4H-SiC, P interstitial defect, 4H polytype, +3 charge state, defect concentration 1×10²⁰ cm⁻³, free-carrier scattering neglected, directionally averaged by r2SCAN + T-matrix and Boltzmann transport (remark: this method missed its lab check on dopants that give free carriers; the defect's scattering is probably a little low) => lattice thermal conductivity κL at 300 K for a boundary mean free path of 20 nm 22.8 W m⁻¹ K⁻¹, lattice thermal conductivity κL at 300 K for a boundary mean free path of 100 nm 49.4 W m⁻¹ K⁻¹, lattice thermal conductivity κL at 300 K for a boundary mean free path of 1000 nm 111 W m⁻¹ K⁻¹
AlN, W interstitial defect, charge state 0, orientational average by HSE06 (partly with r2SCAN force constants) + T-matrix and Boltzmann transport (remark: the same calculation in r2SCAN missed its lab check; rough, as it's largely extrapolated to long waves; from a small supercell, whose images affect the defect strongly) => lattice thermal conductivity at 300 K for a defect concentration of 1 × 10²¹ cm⁻³ 21.2 W m⁻¹ K⁻¹
zincblende Ge0.5Si0.5 in F-43m, substitutional Re impurity at the Si site, ordered host, 1×10²⁰ defects per cm³ in charge state -1, excluding free-carrier scattering by PBEsol (partly with r2SCAN force constants) + T-matrix and Boltzmann transport (remark: the same calculation in r2SCAN missed its lab check on dopants that give free carriers; the real, disordered material conducts heat much less well) => lattice thermal conductivity κL at 300 K for a boundary mean free path of 20 nm 6.99 W m⁻¹ K⁻¹, lattice thermal conductivity κL at 300 K for a boundary mean free path of 100 nm 13.3 W m⁻¹ K⁻¹, lattice thermal conductivity κL at 300 K for a boundary mean free path of 1000 nm 21.0 W m⁻¹ K⁻¹
ZnO, substitutional S impurity at the O site, neutral defects, 1 × 10²⁰ cm⁻³, directionally averaged by HSE06 (partly with r2SCAN force constants) + T-matrix and Boltzmann transport (remark: the same calculation in r2SCAN missed its lab check) => lattice thermal conductivity κL at 300 K for a boundary mean free path of 20 nm 9.86 W m⁻¹ K⁻¹, lattice thermal conductivity κL at 300 K for a boundary mean free path of 100 nm 18.7 W m⁻¹ K⁻¹, lattice thermal conductivity κL at 300 K for a boundary mean free path of 1000 nm 31.3 W m⁻¹ K⁻¹
ZnInGaO4 in R3m, substitutional As impurity at the Zn site, ordered host, 1×10²⁰ defects per cm³ in charge state +1, excluding free-carrier scattering by HSE06 (partly with r2SCAN force constants) + T-matrix and Boltzmann transport (remark: the same calculation in r2SCAN missed its lab check on dopants that give free carriers; the defect's scattering is probably a little low; the real, disordered material conducts heat much less well) => phonon thermal conductivity normal to the c-axis at 300 K 18.5 W m⁻¹ K⁻¹, lattice thermal conductivity along the c axis at 300 K 13.0 W m⁻¹ K⁻¹
alpha-Al2O3, substitutional Ga impurity at the Al site, charge state 0, orientational average by r2SCAN + T-matrix and Boltzmann transport (remark: this method missed its lab check) => lattice thermal conductivity (LTC) with 1 × 10^17 defects/cm^3 at T = 300 K 39.5 W m⁻¹ K⁻¹, κL at 300 K with 1 × 10¹⁸ defects/cm³ 39.4 W m⁻¹ K⁻¹, κ_lat(300 K) at a defect concentration of 1×10¹⁹ cm⁻³ 38.7 W m⁻¹ K⁻¹, phonon thermal conductivity at 300 K and a defect density of 1 × 10²⁰ cm⁻³ 33.8 W m⁻¹ K⁻¹, lattice thermal conductivity at 300 K for a defect concentration of 1 × 10²¹ cm⁻³ 21.6 W m⁻¹ K⁻¹
zinc-blende BP in F-43m, Ta on B's site, neutral, 2 unpaired electrons, 1e20 defects/cm³ by PBEsol (partly with r2SCAN force constants) + T-matrix and Boltzmann transport (remark: the same calculation in r2SCAN missed its lab check; leaves out scattering by the defect's spin or reorientation; from a small supercell, whose images affect the defect strongly) => lattice thermal conductivity κL at 300 K for a boundary mean free path of 20 nm 23.6 W m⁻¹ K⁻¹, lattice thermal conductivity κL at 300 K for a boundary mean free path of 100 nm 47.6 W m⁻¹ K⁻¹, lattice thermal conductivity κL at 300 K for a boundary mean free path of 1000 nm 71.1 W m⁻¹ K⁻¹
c-BN, substitutional As impurity at the B site, defect charge +2, carrier-phonon scattering not included by HSE06 (partly with r2SCAN force constants) + T-matrix and Boltzmann transport (remark: the same calculation in r2SCAN missed its lab check on dopants that give free carriers; the defect's scattering is probably a little low; from a small supercell, whose images affect the defect strongly) => lattice thermal conductivity (LTC) with 1 × 10^17 defects/cm^3 at T = 300 K 900 W m⁻¹ K⁻¹, κL at 300 K with 1 × 10¹⁸ defects/cm³ 862 W m⁻¹ K⁻¹, κ_lat(300 K) at a defect concentration of 1×10¹⁹ cm⁻³ 695 W m⁻¹ K⁻¹, phonon thermal conductivity at 300 K and a defect density of 1 × 10²⁰ cm⁻³ 364 W m⁻¹ K⁻¹, lattice thermal conductivity at 300 K for a defect concentration of 1 × 10²¹ cm⁻³ 114 W m⁻¹ K⁻¹
MgO, substitutional Fe impurity at the Mg site, q = +1, S = 5/2, without phonon–carrier scattering, n_def = 1×10²⁰ cm⁻³ by HSE06 (partly with r2SCAN force constants) + T-matrix and Boltzmann transport (remark: the same calculation in r2SCAN missed its lab check on dopants that give free carriers; the defect's scattering is probably a little low; leaves out scattering by the defect's spin or reorientation) => LTC at 300 K with the defect modelled solely by changes in interatomic force constants 51.7 W m⁻¹ K⁻¹
β-Ga2O3 in C2/m, substitutional As impurity at the O site, 3-fold O site (bonded to 2 tetrahedral Ga), q = -1, off-site As, without phonon–carrier scattering, defect density 1e20 cm⁻³, lattice constants a > c > b by PBEsol (partly with r2SCAN force constants) + T-matrix and Boltzmann transport (remark: the same calculation in r2SCAN missed its lab check on dopants that give free carriers; the defect's scattering is probably a little low) => κph (∥ a, 300 K) 10.1 W m⁻¹ K⁻¹, κL along b at 300 K 15.3 W m⁻¹ K⁻¹, κ_lat normal to the ab plane at 300 K 12.8 W m⁻¹ K⁻¹
wurtzite BeO in P6_3mc, beryllium vacancies, 1E20 defects/cc, defect charge -2, free-carrier scattering off by HSE06 (partly with r2SCAN force constants) + T-matrix and Boltzmann transport (remark: the same calculation in r2SCAN missed its lab check on dopants that give free carriers; the defect's scattering is probably a little low; a lower structure may have been missed; this charge state may not be the stable one) => phonon thermal conductivity normal to the c-axis at 300 K 192 W m⁻¹ K⁻¹, lattice thermal conductivity along the c axis at 300 K 193 W m⁻¹ K⁻¹
bixbyite In2O3 in Ia-3, C on In's site, C2-symmetric In site, charge +1, C relaxed off the site, like an interstitial beside a vacancy, no free-carrier scattering, 1e20 defects/cm³ by r2SCAN + T-matrix and Boltzmann transport (remark: this method missed its lab check on dopants that give free carriers; rough, as an atom is too loosely held to be harmonic) => LTC at 300 K with the defect modelled solely by its mass difference ΔM 12.8 W m⁻¹ K⁻¹
GaN, substitutional Ca impurity at the Ga site, direction-averaged, defect charge -1, carrier-phonon scattering not included by r2SCAN + T-matrix and Boltzmann transport (remark: this method missed its lab check on dopants that give free carriers; the defect's scattering is probably a little low) => lattice thermal conductivity (LTC) with 1 × 10^17 defects/cm^3 at T = 300 K 240 W m⁻¹ K⁻¹, κL at 300 K with 1 × 10¹⁸ defects/cm³ 238 W m⁻¹ K⁻¹, κ_lat(300 K) at a defect concentration of 1×10¹⁹ cm⁻³ 217 W m⁻¹ K⁻¹, phonon thermal conductivity at 300 K and a defect density of 1 × 10²⁰ cm⁻³ 133 W m⁻¹ K⁻¹, lattice thermal conductivity at 300 K for a defect concentration of 1 × 10²¹ cm⁻³ 45.7 W m⁻¹ K⁻¹
beta-Si3N4 in P63/m, In on Si's site, charge -1, no free-carrier scattering, averaged over directions by PBEsol (partly with r2SCAN force constants) + T-matrix and Boltzmann transport (remark: the same calculation in r2SCAN missed its lab check on dopants that give free carriers; the defect's scattering is probably a little low; may not be converged in the phonon mesh; this method makes the pure crystal's conductivity far too high) => lattice thermal conductivity (LTC) with 1 × 10^17 defects/cm^3 at T = 300 K 162 W m⁻¹ K⁻¹, κL at 300 K with 1 × 10¹⁸ defects/cm³ 154 W m⁻¹ K⁻¹, κ_lat(300 K) at a defect concentration of 1×10¹⁹ cm⁻³ 117 W m⁻¹ K⁻¹, phonon thermal conductivity at 300 K and a defect density of 1 × 10²⁰ cm⁻³ 53.1 W m⁻¹ K⁻¹
AlAs, H interstitial defect, 1E20 defects/cc, defect charge -1, free-carrier scattering off by r2SCAN + T-matrix and Boltzmann transport (remark: this method missed its lab check on dopants that give free carriers; the defect's scattering is probably a little low) => lattice thermal conductivity κL at 300 K for a boundary mean free path of 20 nm 7.09 W m⁻¹ K⁻¹, lattice thermal conductivity κL at 300 K for a boundary mean free path of 100 nm 15.2 W m⁻¹ K⁻¹, lattice thermal conductivity κL at 300 K for a boundary mean free path of 1000 nm 29.1 W m⁻¹ K⁻¹
cubic BAs, substitutional Hf impurity at the B site, q = +1, Hf relaxed off-site, no electron–phonon scattering by HSE06 (partly with r2SCAN force constants) + T-matrix and Boltzmann transport (remark: the same calculation in r2SCAN missed its lab check on dopants that give free carriers; rough, as it's largely extrapolated to long waves; from a small supercell, whose images affect the defect strongly) => lattice thermal conductivity at 300 K for a defect concentration of 1 × 10²¹ cm⁻³ 26.3 W m⁻¹ K⁻¹
zinc-blende GaP in F-43m, Ta on Ga's site, neutral, 2 unpaired electrons, 1e20 defects/cm³ by r2SCAN + T-matrix and Boltzmann transport (remark: this method missed its lab check; leaves out scattering by the defect's spin or reorientation) => LTC at 300 K with the defect modelled solely by its mass difference ΔM 37.3 W m⁻¹ K⁻¹, LTC at 300 K with the defect modelled solely by changes in interatomic force constants 67.7 W m⁻¹ K⁻¹
Si, substitutional Zn dopant, charge state 0, 2 unpaired spins by PBEsol (partly with r2SCAN force constants) + T-matrix and Boltzmann transport (remark: the same calculation in r2SCAN missed its lab check; leaves out scattering by the defect's spin or reorientation; rough, as its electronic state depends on the k-points) => lattice thermal conductivity (LTC) with 1 × 10^17 defects/cm^3 at T = 300 K 131 W m⁻¹ K⁻¹, κL at 300 K with 1 × 10¹⁸ defects/cm³ 127 W m⁻¹ K⁻¹, κ_lat(300 K) at a defect concentration of 1×10¹⁹ cm⁻³ 107 W m⁻¹ K⁻¹, phonon thermal conductivity at 300 K and a defect density of 1 × 10²⁰ cm⁻³ 61.9 W m⁻¹ K⁻¹
rutile SnO2 in P4_2/mnm, substitutional Fe impurity at the Sn site, isotropic average, +1 charge state, 3 unpaired spins, electron-phonon scattering not included by r2SCAN + T-matrix and Boltzmann transport (remark: this method missed its lab check on dopants that give free carriers; the defect's scattering is probably a little low; leaves out scattering by the defect's spin or reorientation; the change in the bonds probably reaches beyond the atoms calculated) => lattice thermal conductivity (LTC) with 1 × 10^17 defects/cm^3 at T = 300 K 47.1 W m⁻¹ K⁻¹, κL at 300 K with 1 × 10¹⁸ defects/cm³ 47.0 W m⁻¹ K⁻¹, κ_lat(300 K) at a defect concentration of 1×10¹⁹ cm⁻³ 45.8 W m⁻¹ K⁻¹, phonon thermal conductivity at 300 K and a defect density of 1 × 10²⁰ cm⁻³ 37.9 W m⁻¹ K⁻¹, lattice thermal conductivity at 300 K for a defect concentration of 1 × 10²¹ cm⁻³ 20.4 W m⁻¹ K⁻¹
C in Fd-3m, Fe on C's site, neutral, 1e20 defects/cm³ by HSE06 (partly with r2SCAN force constants) + T-matrix and Boltzmann transport (remark: the same calculation in r2SCAN missed its lab check; from a small supercell, whose images affect the defect strongly) => LTC at 300 K with the defect modelled solely by its mass difference ΔM 749 W m⁻¹ K⁻¹, LTC at 300 K with the defect modelled solely by changes in interatomic force constants 1160 W m⁻¹ K⁻¹
diamond-cubic Ge in Fd-3m, Ca on Ge's site, charge -2, Ca relaxed off the site, like an interstitial beside a vacancy, no free-carrier scattering by r2SCAN + T-matrix and Boltzmann transport (remark: this method missed its lab check on dopants that give free carriers; rough, as it's largely extrapolated to long waves) => lattice thermal conductivity at 300 K for a defect concentration of 1 × 10²¹ cm⁻³ 7.96 W m⁻¹ K⁻¹
cubic AlP, substitutional O impurity at the P site, q = -1, O relaxed off-site, no electron–phonon scattering by r2SCAN + T-matrix and Boltzmann transport (remark: this method missed its lab check on dopants that give free carriers; the defect's scattering is probably a little low) => lattice thermal conductivity (LTC) with 1 × 10^17 defects/cm^3 at T = 300 K 106 W m⁻¹ K⁻¹, κL at 300 K with 1 × 10¹⁸ defects/cm³ 104 W m⁻¹ K⁻¹, κ_lat(300 K) at a defect concentration of 1×10¹⁹ cm⁻³ 91.4 W m⁻¹ K⁻¹, phonon thermal conductivity at 300 K and a defect density of 1 × 10²⁰ cm⁻³ 49.4 W m⁻¹ K⁻¹, lattice thermal conductivity at 300 K for a defect concentration of 1 × 10²¹ cm⁻³ 17.7 W m⁻¹ K⁻¹
AlSb, substitutional Be impurity at the Al site, 1E20 defects/cc, defect charge -1, free-carrier scattering off by r2SCAN + T-matrix and Boltzmann transport (remark: this method missed its lab check on dopants that give free carriers) => LTC at 300 K with the defect modelled solely by its mass difference ΔM 58.5 W m⁻¹ K⁻¹
GaAs, substitutional Hf impurity at the Ga site, 1E20 defects/cc, defect charge +1, free-carrier scattering off by PBEsol (partly with r2SCAN force constants) + T-matrix and Boltzmann transport (remark: the same calculation in r2SCAN missed its lab check on dopants that give free carriers; the defect's scattering is probably a little low; from a small supercell, whose images affect the defect strongly) => lattice thermal conductivity κL at 300 K for a boundary mean free path of 20 nm 4.54 W m⁻¹ K⁻¹, lattice thermal conductivity κL at 300 K for a boundary mean free path of 100 nm 8.06 W m⁻¹ K⁻¹, lattice thermal conductivity κL at 300 K for a boundary mean free path of 1000 nm 12.7 W m⁻¹ K⁻¹